Computed values

r2SCAN run on B20 RhGe, face: (1 0 0), rich: Ge finished: surface energy of the most stable (100) termination in the Ge-rich limit = 1.15 J m⁻², (100) work function (most stable termination, Ge-rich limit) = 4.64 eV